Calculated properties

Task: estimate the r²SCAN+rVV10 result for Ti/1H-MoTe<sub>2</sub> monolayer with one upper-face Te monovacancy (one Ti atom, no substrate) (TS for passing through the sheet).
Answer: z (mid-plane of the sheet = 0) -3.21 Å, Q<sub>B</sub>(Ti) 1.04 e, Hirshfeld spin population of Ti, N↑ − N↓ 2.04 μ_B, M<sub>tot</sub> 0.0 μ_B, minimum Ti–Te separation 2.68 Å and minimum Ti–Mo separation 3.07 Å

Task: estimate the r²SCAN+rVV10 result for one Sr atom on free-standing monolayer 1T-PtSe2 with one Se vacancy in the upper face (at the transition state for passing through).
Answer: z (mid-plane of the sheet = 0) 0.75 Å, Q<sub>B</sub>(Sr) 1.48 e, minimum Sr–Pt separation 2.78 Å, minimum Sr–Se separation 3.04 Å and deformation energy of the sheet 5.11 eV

Q: What does r²SCAN+rVV10 give for single Mg atom on Se-deficient freestanding monolayer 1H-WSe<sub>2</sub>, two neighbouring Se atoms removed from the top surface (initial adsorption site, atom arriving from below) (remark: this method missed its lab check)?
A: The z (mid-plane of the sheet = 0) is -3.51 Å.